DFT results

formula, symmetry, case, method, remark, surface energy [J/m²]
EuGa(001), C2/m, 15.7 Å thick, PBEsol, -, 0.77
TlInF3(110), C2/m, 4.2 Å thick, PBEsol, -, 0.19
Mg2PtPd3(010), Cmmm, 12.1 Å thick, r2SCAN+SOC, -, 1.44
Ba3Al2Sn2(100), Immm, 6.9 Å thick, HSE06, doubtful: it includes the strain energy of another functional's geometry, 0.75
GaAlAsSb(010), Pmm2, 14.6 Å thick, r²SCAN, -, 0.65
MnFe2(001), Fmmm, 17.9 Å thick, PBEsol, -, 2.92
LaAgF4(101), P4/mmm, 13.2 Å thick, PBEsol, -, 0.36
RuPtNi2Al2(110), P4mm, 5.9 Å thick, PBEsol, -, 2.15
AgAsS, Pnma, "(001) surface, 11.8 Å film", LDA, doubtful: it includes the strain energy of another functional's geometry, 0.90
NbPtCu(11-20), P-6m2, 6.5 Å thick, HSE06, doubtful: it includes the strain energy of another functional's geometry, 2.32
MgSc2O(11-20), R3m, 9.6 Å thick, PBEsol, -, 1.23
Zn2OSe(110), I-42d, 5.4 Å thick, PBEsol+D3(BJ), doubtful: it includes the strain energy of another functional's geometry, 0.98
Pd3CuGa2(110), P4/mmm, 8.9 Å thick, PBEsol, -, 1.13
TaAu5(100), C2/m, 6.0 Å thick, PBEsol, -, 1.16
MgIn6Sn2(10-10), P-3m1, 9.0 Å thick, LDA (VWN), doubtful: it includes the strain energy of another functional's geometry, 0.42
Mg3RuRh2Sn3(10-10), P-62m, 13.0 Å thick, r²SCAN, -, 1.32
SrCo2Sb2(101), I4/mmm, 8.0 Å thick, r2SCAN+rVV10, -, 0.92
ScCoH3, Cmcm, "(100) surface, 5.2 Å film", PBEsol, -, 1.91
SrCaNCl(11-20), R3m, 7.5 Å thick, PET-OMAD-S (machine-learned potential), -, 0.82
ordered NiGe0.5Si0.5(001), P21/m, 5.7 Å thick, SevenNet-l3i5 (machine-learned potential), -, 1.02
NiTi, Pnma, "(100) surface, 10.2 Å film", HSEsol, doubtful: it includes the strain energy of another functional's geometry, 2.52
VRh(100), Cmmm, 11.5 Å thick, vdW-DF, doubtful: it includes the strain energy of another functional's geometry, 2.67
Ti6CrGa5(001), Immm, 18.0 Å thick, LDA, doubtful: it includes the strain energy of another functional's geometry, 1.89
MgCd2Se3(10-10), P-3m1, 10.3 Å thick, PBEsol, -, 0.72
Ti4CuGa5(101), P4/m, 13.1 Å thick, HSE06, doubtful: it includes the strain energy of another functional's geometry, 2.21
ZrNiCuSi2(100), I-4m2, 3.7 Å thick, HISS+SOC, doubtful: it includes the strain energy of another functional's geometry, 2.18
Cs2NaTiF6(110), Fm-3m, 9.3 Å thick, LDA, doubtful: it includes the strain energy of another functional's geometry, 0.52
Mn4AlC2As(11-20), P-6m2, 5.8 Å thick, r²SCAN, doubtful, 1.60
Sc3Pt3CuGe2, P-62m, "(10-10) surface, 17.0 Å film", HSE06, doubtful: it includes the strain energy of another functional's geometry, 1.86
ZnVO3(010), Cmcm, 10.2 Å thick, r2SCAN+rVV10, doubtful: it includes the strain energy of another functional's geometry, 0.90
CaIn2Bi2(10-10), P63/mmc, 8.0 Å thick, PBEsol, -, 0.63
SrCuGe(11-20), P-6m2, 10.4 Å thick, PBEsol, -, 1.02